Calculated properties

GGA-PBEsol run on Pt6Ni5Al in C2/m, no. 12 finished: shortest distance between two atoms = 2.603 Å
r²SCAN+D3(BJ) run on In4Ga2Te3Se3 in P3m1, no. 156, substitutional P on the Te site (site 3 of 3), substituted fraction x = 1/9 finished: substitution energy = 1.24 eV
HSE run on Pt2Ni3Sn4 in P3m1, no. 156, neutral Ni-on-Pt antisite (8-fold site), 36-atom supercell, referenced to the pure elements (remark: doubtful: it includes the strain energy of another functional's geometry) finished: formation energy = 1.22 eV
mBEEF run on ZrPdSb(001) in Pnma, no. 62, film thickness 15.8 Å (remark: doubtful: it includes the strain energy of another functional's geometry) finished: surface energy = 1.49 J/m2
PBEsol+DMFT run on MnGeCl4 in C2/m, no. 12 finished: largest lasting moment of a d shell in the paramagnet = 4.870 μB, largest instantaneous moment of a d shell = 4.883 μB
PBEsol+D3 run on CsAuF6 in R-3m, (11-20) surface, 12.1 Å film finished: surface energy = 0.23 J/m2
HSE run on Ti3Nb2(001) in I4/mmm, no. 139, film thickness 21.8 Å finished: density of states within about 0.2 eV of the Fermi level = 1.296 states/eV per atom
r²SCANh run on Al3As2Sb in Pm, no. 6, neutral As-site vacancy (site 3 of 4), 48 atoms per supercell (remark: doubtful) finished: computed widest gap near the Fermi level = 0.629 eV, computed gap between filled and empty levels = 0.629 eV
HSE run on BaVSn2F8 in P-1, (010) surface, 16.5 Å film finished: net magnetic moment = 0.25 μB/atom
HSE run on RbPO3 in P21/c, Cs substituting for Rb, 1 in 8 finished: substitution energy = 0.03 eV
HSE run on In2Ga5P2As5 in P1, no. 1, substitutional Al on the In site (next to 4 As), substituted fraction x = 1/4 finished: computed widest gap near the Fermi level = 1.539 eV, computed gap between filled and empty levels = 1.539 eV
GGA-PBEsol run on ordered Ba0.25Ca0.75Al2 in P3m1, no. 156, substitutional Sc on the Ca site (next to 12 Al, 3 Ba and 1 Ca), substituted fraction x = 1/9 finished: substitution energy = 0.16 eV
GGA-PBEsol run on SrScP, (100) film, about 10 Å thick (on the ordered crystal's own axes) finished: work function = 3.16 eV
GGA-PBEsol run on InGaAl4Se6 in Cm, no. 8 (remark: doubtful: it includes the strain energy of another functional's geometry) finished: formation energy = -0.61 eV/atom
r²SCAN run on Ni2CuAl(100) in I-4m2, no. 119, film thickness 3.6 Å finished: surface energy = 2.13 J/m2
r²SCAN+rVV10 run on Co2Pt3Cu7 in Cmmm, no. 65 (remark: doubtful: it includes the strain energy of another functional's geometry) finished: formation energy = -0.06 eV/atom
PET-MAD-S 1.6 (machine-learned potential) run on Ca3Ag6Sn4Si2 in C2/m, no. 12 finished: bulk modulus = 63 GPa
r²SCAN run on Ni2GeO4 in Fd-3m, Ta substituting for Ge, 1 in 4 finished: net spin moment of the cell = 15.04 μB, largest spin moment on one atom = 1.629 μB
BEEF-vdW run on Ca2Ru4B2Sn3Si in I4mm (remark: doubtful: it includes the strain energy of another functional's geometry) finished: energy of mixing from CaRu2BSi2 and CaRu2BSn2 in the P4/mmm structure = 7.643 meV/atom
r²SCAN run on ScTiAg4(101) in P4/mmm, no. 123, film thickness 12.8 Å finished: density of states within about 0.2 eV of the Fermi level = 0.439 states/eV per atom, spin polarisation near the Fermi level = 9.59 %, largest spin moment on one atom = 1.378 μB
r²SCAN run on EuCuGa3(100) in I4mm, no. 107, film thickness 4.2 Å (remark: not the ground state) finished: work function = 3.94 eV
DFT-LDA run on LiO3 in Imm2, (100) surface, 8.2 Å film finished: computed band gap = 0.00 eV
HSE run on Mg3RuRh2Sn3 in P-62m, no. 189, neutral Sn-on-Mg antisite, 27-atom supercell, referenced to the pure elements (remark: doubtful: it includes the strain energy of another functional's geometry) finished: formation energy = 0.19 eV
r²SCAN run on cation-ordered rock-salt trilithium niobate, substitutional Sn on the Nb site, substituted fraction x = 1/4 finished: net spin moment of the cell = 1 μB, largest spin moment on one atom = 0.194 μB
r²SCAN run on Co8InGaAl6 in Fmmm finished: formation energy = -0.38 eV/atom
GGA-PBEsol run on Co2WSi2(100) in I4/mmm, no. 139, film thickness 3.5 Å finished: density of states within about 0.2 eV of the Fermi level = 1.037 states/eV per atom, spin polarisation near the Fermi level = 3.59 %, largest spin moment on one atom = 0.654 μB
HSE run on PbSnO3 (lead metastannate) in C2/c, no. 15 finished: lattice constant a = 9.941 Å, lattice constant b = 5.772 Å, lattice constant c = 9.979 Å
GGA-PBEsol run on YScInN3(100) in P4/nmm, no. 129, film thickness 5.0 Å finished: surface energy = 2.38 J/m2
rev-vdW-DF2 run on TiWMoAl9 in Fmm2, Zn substituting for Al (next to 8 Al, 1 Mo, 1 Ti and 2 W), 1 in 27 (remark: doubtful: it includes the strain energy of another functional's geometry) finished: substitution energy = -0.06 eV
M11-L run on Ba2Y2SbAs in Cmcm, no. 63 finished: density of states within about 0.4 eV of the Fermi level = 1.293 states/eV per atom
HSE run on BaPdTe, (110)-oriented film, roughly 11 angstroms thick, using the ordered phase's crystallographic axes, outermost barium atoms replaced by calcium finished: computed smallest direct gap = 1.219 eV
r²SCAN run on TaMo3 in P4/mmm, no. 123, neutral Mo-site vacancy (site 4 of 4), 32-atom cell, Ta-rich growth conditions finished: formation energy = 3.52 eV